| crystal | symmetry | case | method | remark | result |
|---|---|---|---|---|---|
| Br adsorbed on clean Rh(111), coverage 16.1 nm⁻² | - | periodic surface cell, 0.75 nm² in area | r²SCAN+rVV10 | a rebuilt layer, which a real surface needn't reach; r2SCAN+rVV10's magnetism here may be an artefact | mean Bader charge of lifted surface Rh bonded to 6 Br from the added atoms, before modification -0.05 e; ⟨q_Bader⟩ after modification, lifted surface Rh bonded to 6 added Br 0.69 e |
| adsorbate-free Ru (0001) facet | - | Al atom (bonded to C and 2 Cl, and to 3 Ru of the surface) of intact adsorbed AlMeCl2, at a coverage of 0.99/nm² | PBEsol ΔSCF on r²SCAN+rVV10 geometries | its lab check passed, but had no case like this; its calibration, in a metal, may not carry over; at best metastable, as a reacted form is lower | Al 2p3/2 core-level binding energy (CLBE, Fermi-level reference, aligned to one measured peak) 73.00 eV |
| cubic diamond (C) | - | substitutional N adjacent to H at an interstitial site (N_C–H_i), charge +1, C3v symmetry, atom: the defect's N, with 1 H and 3 C as neighbours | DFT-r2SCAN | - | maximum eigenvalue of the atom's 3×3 on-site Hessian block (all other atoms frozen) 52.3 eV/Å²; on-site force constant along the intermediate principal axis (all other atoms fixed) 41.4 eV/Å²; minimum principal value of the onsite force-constant tensor Φii (all other atoms clamped) 39.8 eV/Å² |
| zinc-blende Si0.5Ge0.5 | - | Ta dopant on a Si site (Ta_Si), an ordered alloy, charge -1, spin 1, about Td symmetry, nucleus: Si with 4 Ge at 2.39 to 2.40 Å, 3.96 Å from the atom with the most spin, mean of 12 alike | r²SCAN on HSE06 geometries | the isotropic part lacks core polarization | Fermi-contact hyperfine coupling a for silicon-29 -29.1 MHz; ²⁹Si anisotropic hyperfine parameter b (with A∥ = a + 2b) -0.85 MHz |
| dissociation of adsorbed CH3NC(CH3)NCH2 into adsorbed CH3NC(CH3)NCH and H on the Al/Ru-terminated RuAl(110) surface | - | - | harmonic transition-state theory on r²SCAN+rVV10//rev-vdW-DF2 | the same calculation in rev-vdW-DF2 missed its lab check on barriers; the slab's lower magnetic state isn't used | log10 of the rate constant of the forward reaction in s⁻¹ at 200 °C 13.0; log10 of the rate constant of the forward reaction in s⁻¹ at 300 °C 13.1; log10 of the rate constant of the forward reaction in s⁻¹ at 400 °C 13.1; log10 of the backward rate constant in site⁻¹ s⁻¹ at 300 °C and unit coverages 6.7; log₁₀ of the surface reaction probability per collision from the gas phase at 300 °C 0.0 |
| AlN | - | Ir dopant on an Al site (Ir_Al), charge 0, spin 1, about C3v symmetry, nucleus: N with 4 Al at 1.87 to 1.90 Å, 4.79 Å from the atom with the most spin, mean of 6 alike | DD-PBE0 on HSE06 geometries | - | isotropic hyperfine parameter A_iso of ¹⁴N 1.26 MHz; nitrogen-14 anisotropic hyperfine parameter (A∥ − a)/2 0.29 MHz; CQ(¹⁴N) -0.28 MHz; site spin magnetisation (Voronoi-cell integration) 0.009 electrons |
| amorphous In-Ga-O with In:Ga = 1:1 | - | O atom (bonded to 2 In and 1 Ga; 2.89 Å from the defect) at an O vacancy with one H 2.1 Å away (charge -1; as H on metal; the missing O was bonded to 3 Ga; the metals nearest to the vacant site are Ga at 1.7 Å, In at 1.7 Å, Ga at 2.7 Å, Ga at 3.3 Å and Ga at 3.4 Å) | HSE06 on r²SCAN geometries | such values missed their lab check; a learned potential made the glass; metals trap two of the electrons, and in HSE06 such forms are almost never as stable as charge +1; includes a lasting rearrangement of the glass | oxygen-17 quadrupolar coupling C_Q 5.79 MHz |
| alpha-Al2O3 | R-3c | C on Al's site next to Y on Al's site, charge -1, C1 symmetry, local vibrational mode: the 2nd highest of 2 found about its light atoms | DFT-r2SCAN | the structure may be metastable in r2SCAN; may lie within the host's longitudinal optical band | mode kinetic energy fraction on the defect C 0.44; squared amplitude of the normalised mass-weighted eigenvector on one O atom at a distance of 1.52 Å from the defect C 0.06; squared amplitude of the normalised mass-weighted eigenvector on one O atom at a distance of 1.49 Å from the defect C 0.04; squared amplitude of the normalised mass-weighted eigenvector on one O atom at a distance of 1.46 Å from the defect C 0.04; vibration angle of the defect's C atom with respect to the c-axis 72 degrees |
| the aqueous cleavage of the Si-O bond of SiF-O at a corner of the prism Si6O9, on the edge between its two triangles, whose other corners bear H (a cluster model of SiO2) by water | - | 3 further explicit waters, in pure water, an alternative to the lowest path found, associative path | ωB97M-V/C-PCM//B3LYP-D4 | this method missed its lab check | free energy of activation ΔG_act (25 °C, max. rise from reactants or any prior minimum) 69.1 kJ mol⁻¹ |
| gas-phase ligand-exchange reaction WH2Br3 + SiH4 → WH3Br2 + SiH3Br | - | - | PW6B95-D3(BJ)//ωB97X-D3(BJ) | not checked against measurements; strong spin-orbit coupling is left out | enthalpy barrier at 298 K with respect to the free reactants on the doublet potential energy surface 52.9 kJ mol⁻¹ |
| adsorbed H atom on Si-precovered Mo(321), Si precoverage 5.4 × 10¹⁴ cm⁻² | - | slab area 1.11 × 10⁻¹⁴ cm² per cell | r²SCAN+rVV10//rev-vdW-DF2 | the same calculation in rev-vdW-DF2 missed its lab check on clean surfaces | ΔEf (vs. H2(g)) -0.76 eV; adsorption energy penalty vs. the clean surface (positive = weaker binding) 0.13 eV |
| monoclinic ZrO2(-111) hydroxylated to 4.5 bridged OH groups/nm² | - | N atom (bonded to 2 C and Si, and to Zr of the surface; one of 2 alike) of intact adsorbed SiH(NMe2)3, at a coverage of 0.75/nm² | PBEsol ΔSCF on r²SCAN+rVV10 geometries | not checked against measurements; a bond of the surface opens | N 1s XPS chemical shift vs. gas-phase SiH[N(CH3)2]3 (N bonded to 2 C and Si) 0.10 eV |
| Cu | Fm-3m | random substitution of copper by tantalum, N_defects/N_sites = 5.8/100 | DFT-PBEsol | - | root-mean-square displacement of atoms from their ideal lattice positions 0.07 Å; maximum principal strain relative to the perfect crystal at equal volume, in any cell, ±2 percentage points 0.4 % |
| the reaction CH3CCH* → CH3CC* + H* on Si/Ti-terminated Ti5Si3(0001) | - | - | harmonic transition-state theory on r²SCAN+rVV10//rev-vdW-DF2 | the same calculation in rev-vdW-DF2 missed its lab check on barriers; run without spin, with rev-vdW-DF2's change with spin added; the program warned about an electronic state | log10 of the rate constant of the forward reaction in s⁻¹ at 200 °C 2.1; log10 of the rate constant of the forward reaction in s⁻¹ at 300 °C 4.3; log10 of the rate constant of the forward reaction in s⁻¹ at 400 °C 5.7; log10 of the backward rate constant in site⁻¹ s⁻¹ at 300 °C and unit coverages -2.2; log₁₀ of the surface reaction probability per collision from the gas phase at 300 °C 0.0 |
| interstitial H in a non-crystalline In-Ga-Zn mixed oxide (In:Ga:Zn = 5:1:3 by moles of metal) | - | mean across samples | HSE06 (relaxed in HSE06) + transition-state theory with r²SCAN prefactors | a learned potential made the glass; the activation energy is too high, to judge by measurements | lg(D / cm² s⁻¹) at 100 °C for q = +1 -19.0; lg(D / cm² s⁻¹) at 200 °C for q = +1 -15.2; lg(D / cm² s⁻¹) at 300 °C for q = +1 -12.8 |
| unbroken Si-O bond near the SiO2-on-Si(001) interface | - | 0.7 Å into the amorphous SiO2 from interface 1, total charge 0, reaction: Si-O + NH3 → Si-NH2 + H-O | r²SCAN + harmonic transition-state theory | one path at one site in one model; the bonds that change differ from those named; more than one step, with one saddle converged; only H's modes are counted, with one too many at the saddle; no tunnelling; not checked against measurements | deuterium kinetic isotope effect (kH/kD) on the forward rate constant at 125 °C 1.6; deuterium kinetic isotope effect (kH/kD) on the forward rate constant at 400 °C 1.3; kinetic isotope effect on the reverse rate constant, kH/kD, at 125 °C 1.4; kinetic isotope effect on the reverse rate constant, kH/kD, at 400 °C 1.3 |
| one F atom replacing one O atom in amorphous In-Ga-Zn oxide (In:Ga:Zn atomic ratio 2:1:2) | - | O site, d(O–Zn) = 1.93, 1.93 Å and d(O–In) = 2.16, 2.22 Å in the pristine structure | DD-PBE0 | a learned potential made the glass; not checked against measurements; one site in one model | Fermi level, counted upwards from the conduction band minimum, at which the ion takes two electrons and parts into a neutral O vacancy and a distant ion (charge +1) 0.68 eV |
| near-interface Ga dangling bond (3 × N back bonds) with OH added, SiO2 on polar GaN faces | - | 0.6 Å inside GaN from interface 1, SiO2/GaN on the (0001) Ga face | DFT-r2SCAN | one site in one model; the passivant also bonds to other atoms; this method missed its lab check | O-H bond length, charge state 0 0.974 Å; harmonic O-H stretch wavenumber, charge state 0 3587 1/cm; O-H stretching-mode wavenumber including anharmonicity, charge state 0 3370 1/cm; harmonic O-D bond-stretching wavenumber, charge state q = 0 2611 1/cm; anharmonic stretch wavenumber of the O-D bond, charge 0 2496 1/cm |
| amorphous oxide with a metal composition of In:Ga:Zn = 3:1:2 | - | Zn atom (bonded to 5 O; 2.78 Å from the defect) at interstitial H (charge +1; as a hydroxyl; nearest metals In at 2.5 Å, Ga at 2.5 Å, In at 2.6 Å, In at 2.7 Å and Zn at 2.8 Å) | DFT-r2SCAN | such values missed their lab check; a learned potential made the glass | C_Q(⁶⁷Zn) 25.5 MHz; quadrupole asymmetry parameter η 0.20 |
| bare Co(0001) | - | surface Co atom (bonded to 9 Co, and to 2 O of the adsorbate; 0.3 Å above the adsorbate-free surface's top heavy atom) beside the adsorbed product of the step O2 → O* + O* (O2 dissociates at its O-O bond), coverage 1.19 per nm² | r²SCAN ΔSCF on r²SCAN+rVV10 geometries | its calibration, in a metal, may not carry over; the product may have lower forms; about the mean of a spin-split line | Co 2p3/2 core-level binding energy (CLBE, Fermi-level reference, aligned to one measured peak) 778.47 eV |
| a single Ge adatom on Si(100)-(2×1), with one H on each dimer atom | - | - | transition-state theory on r²SCAN+rVV10 | this method missed its lab check on barriers; the prefactor is assumed, and may be tenfold off | per-path rate constant for hopping in the lowest-barrier direction at 25 °C 1.9e-07 s⁻¹; per-path rate constant for hopping in the lowest-barrier direction at 100 °C 0.0020 s⁻¹; per-path rate constant for hopping in the lowest-barrier direction at 250 °C 81 s⁻¹; per-path rate constant for hopping in the lowest-barrier direction at 400 °C 32000 s⁻¹ |
| Zn2SiO4 (amorphous) | - | reaction Si-O + NH3 → Si-NH2 + H-O of one molecule with one Si-O bond, one typical bond, r(Si–O) = 1.64 Å, CN(attacked Si) = 4 O, CN(leaving O) = 1 Si + 2 Zn, θ at O = 121°, 125° relative to the bond | rev-vdW-DF2 on r²SCAN+rVV10 geometries | not checked against measurements; a learned potential made the glass; other bonds change too; the search is unsure in glasses with a metal | energy of the unreacted molecule adjacent to the bond vs. the isolated molecule and guest-free glass 1.09 eV |
| non-crystalline InGaZnO4 formed by cooling at 3 kelvin per picosecond | - | In atom (bonded to 6 O; 3.86 Å from the defect) at an O vacancy (charge 0; the missing O was bonded to 1 In, 1 Ga and 1 Zn; nearest metals Zn at 1.5 Å, In at 1.6 Å, Ga at 2.6 Å, Ga at 3.3 Å and In at 3.7 Å) | LAK on r²SCAN geometries | such values missed their lab check, which had only other elements; a learned potential made the glass | C_Q(¹¹⁵In) 102 MHz |
| amorphous Ga-Zn-O with Ga:Zn = 1:1 | - | Ga atom (neighbours O at 1.81, 1.88, 1.90 and 2.25 Å; H at 1.66 Å; nearest metal Zn at 2.75 Å; 1.66 Å from the defect) at an O vacancy holding one H (charge -1; as H on metal; the missing O was bonded to 2 Ga and 1 Zn; nearest metals Zn at 1.7 Å, Ga at 1.9 Å, Zn at 2.5 Å, Zn at 3.0 Å and Ga at 3.1 Å) | DFT-r2SCAN | not checked against measurements; a learned potential made the glass; metals trap two of the electrons; includes a lasting rearrangement of the glass; without the cell's charged background, about 0.2 eV higher per unit of positive charge; with the core hole its sign may differ | initial-state Ga 1s core-level binding energy shift relative to the Ga average in the defect-free film 0.02 eV; change in the atom's initial-state Ga 1s binding energy on introducing the defect -0.10 eV |
| amorphous Ga-Zn oxide (Ga:Zn = 2:1) | - | O atom (bonded to 3 Ga; 2.79 Å from the defect) at interstitial H (charge -1; as H on metal; nearest metals Ga at 1.6 Å, Ga at 2.5 Å, Ga at 2.9 Å, Ga at 3.0 Å and Ga at 3.2 Å) | LAK on r²SCAN geometries | such values missed their lab check; a learned potential made the glass; usually not the lowest form at this charge | oxygen-17 quadrupolar coupling C_Q 5.55 MHz |
| LaAlO3 (amorphous) | - | reaction Al-O + H2O → Al-OH + H-O of one molecule with one Al-O bond, single representative site, bond length 1.73 Å, nearest neighbors 4 O for the attacked Al and 2 Al and 2 La for the leaving O, whose other bonds lie at 84°, 118° and 131° to the breaking bond | r²SCAN+rVV10 | a learned potential made the glass; other bonds change too; the attacked bond doesn't fully break | transition-state ΔZPE with respect to the free molecule and the bare glass 0.08 eV; ZPE(products) − ZPE(free reactant molecule) − ZPE(empty glass) 0.09 eV |
| MgO/CaO superlattice (rock salt, (111) orientation) | - | repeat unit of 3 + 1 cation layers, cell fully relaxed in R-3m, pseudocubic a, b, c from shortest to longest | DFT-PBEsol | the same calculation in PBEsol on the r2SCAN+rVV10 structure missed its lab check | electronic contribution to the permittivity along a 3.46; ε∞ along b 3.46; high-frequency relative permittivity parallel to the c axis 3.46 |
| As dangling bond (back-bonded to two Ga and one In) near the Al2O3/In0.5Ga0.5As(110) interface | - | 1.1 Å into the In0.5Ga0.5As from interface 2, the lower (110) face of In0.5Ga0.5As against Al2O3, total charge 0, reaction: As-H → bare As + H in a nearby bond | HSE06 + transition-state theory with a kT/h prefactor | one path at one site in one model; the bonds that change differ from those named; not checked against measurements | log10 kf (kf in s⁻¹, ZPE-corrected) at 125 °C 2.7; log10 kf (kf in s⁻¹, ZPE-corrected) at 400 °C 7.1 |
| hydroxylated β-Ga2O3(010) surface (5.8 terminal OH nm⁻², 5.8 bridging OH nm⁻²) | - | reaction OH* + MeOH → OMe* + H2O (surface group's replacement), slab model with a 1.37 nm² lateral cell | transition-state theory on rev-vdW-DF2//r²SCAN+rVV10 | not checked against measurements; the barrier may be largely the molecule's release from another site; the products lie above the transition state | log10 of the rate constant in s⁻¹ from the adsorbed state at 300 °C 8.1; log10 of the rate constant in s⁻¹ from the adsorbed state at 400 °C 8.8 |
| amorphous SiO2 surface with OH at an areal density of 4.1 nm⁻² | - | C atom (in C2H8NSi; bonded to 2 H, N and C) of the adsorbed product of the step O-SiH2(NEt2)* → O-SiH2(NHEt)* + CH2=CH2 (earlier: SiH2(NEt2)2 binds at O-H and loses NEt2 as HNEt2), at a coverage of 0.69/nm² | HSE06 ΔSCF on r²SCAN+rVV10 geometries | not checked against measurements; one small patch, and a learned potential made the glass; the surface is metastable, as it has a lower form; the product may have lower forms | core-level C 1s binding-energy shift relative to C bonded to 2 H, N and C in gaseous SiH2(NEt2)2 0.37 eV |
| a bilayer of WSSe (Se-W-S from the bottom) on WSSe (S-W-Se from the bottom) sliding from AbA BcB to AbA CaC stacking | - | at +4% biaxial strain, sites lettered from the bottom, anions in capitals | rev-vdW-DF2 | not checked against measurements; sensitive to the choice of valence shells | shear domain wall energy γDW from the Frenkel-Kontorova model 0.871 eV/nm; formation energy of a tensile domain wall within the FK model 1.379 eV/nm; tensile DW width (FK model) 5.82 nm |
| MnCl2(10-14) facet | - | reaction Mn* + Cl* + HI(g) → MnI* + HCl(g) at a top Mn atom (originally bonded to 5 Cl), periodic surface cell, 1.58 nm² in area | rev-vdW-DF2//r²SCAN+rVV10 | not checked against measurements | reaction energy for uptake of the ligand -0.08 eV |